Calculated properties

Within BLYP, Au2 Co1 Ni1 Sn8 (I4/mmm, no. 139) is found to have a density of states within about 0.4 eV of the Fermi level of 0.600 states/eV per atom.
MnAg4Pt4 (Cm) was studied in DFT-r2SCAN, where its density of states within about 0.4 eV of the Fermi level equals 0.455 states/eV per atom, its spin polarisation near the Fermi level equals -0.60 % and its largest spin moment on one atom equals 4.114 μB.